DFT results

## gas-phase oxidative addition Rh(C2H4)Cp + SiHCl3 → RhH(SiCl3)(C2H4)Cp
ωB97M-V//ωB97X-D3(BJ) results
remark: this method missed its lab check on activation energies
enthalpy of the singlet transition state relative to the separated reactants at 298 K: -23.7 kJ/mol

## RuSi (ruthenium silicide) (Pm-3m), vacancy-assisted Au migration, on the Ru sublattice, in a pair with one Ru vacancy
r2SCAN results
remark: this method missed its lab check; may not be converged with the cell's size; an upper bound
diffusion activation energy at constant vacancy concentration: 3.37 eV

## AlH3(N(CH3)3)* → AlH2(N(CH3)3)* + H* on Ru(0001) precovered with 9.8 O per nm², 1.02 nm² surface supercell
r2SCAN+rVV10//rev-vdW-DF2 results
remark: the same calculation in rev-vdW-DF2 missed its lab check on clean surfaces' barriers; the layer rearranges into a higher form than its reference, and a lower one may exist; any barrier to entering the layer is left out
apparent activation energy relative to the gas-phase reactant: -3.52 eV

## CuCl(110), reaction Cu(CO)2* + Cl* → Cu vacancy + CuCl(CO)2(g) at a top Cu atom (originally bonded to 3 Cl), 1.60 nm² cell
rev-vdW-DF2//r2SCAN+rVV10 results
remark: not checked against measurements; a state may be metastable; the whole slab distorted, so it may not be the real surface
energy cost of releasing the etch product from the surface into the gas phase: 1.45 eV

## wurtzite GaN containing 33.3 at.% gadolinium relative to total cations, (0001) film, +1% biaxial strain, Ga32Gd16N48 SQS cell, homogeneous polarization switching via the h-BN-like structure
PBEsol results
switched charge density along c divided by two (Ps): 102.3 μC/cm²

## La2Si2O7 (amorphous), reaction Si-O + NH3 → Si-NH2 + H-O of one molecule with one Si-O bond, at one 1.63 Å bond of the attacked SiO4 unit, selected for low transition-state energy, the leaving O bound to 1 Si and 2 La at 100° and 130° from the bond
r2SCAN+rVV10 results
remark: a learned potential made the glass
calculated zone-center band gap of the bare supercell before adding the molecule: 4.51 eV
calculated Eg (supercell, Γ, pre-reaction complex): 4.68 eV
calculated Γ-point band gap of the product supercell: 4.71 eV

## H_i in a melt-quenched a-InGaZnO4 model, dT/dt = -270 K/ps during the quench, model 8 (168 atoms/cell), Fermi level at EC, reservoir ½H2
HSE06 results
remark: a learned potential made the glass; the activation energy is too high, to judge by measurements
sum of the lowest formation energy and the long-range migration barrier, charge +1: 0.06 eV

## loss of one Cl atom from adsorbed Al(C2H5)Cl2 to the surface, forming Al(C2H5)Cl* and Cl*, on Al-terminated Ni2Al3(10-11)
r2SCAN+rVV10//rev-vdW-DF2 results
remark: this method puts whole depositions too far uphill
reaction energy at infinite separation of the adsorbed species: 0.12 eV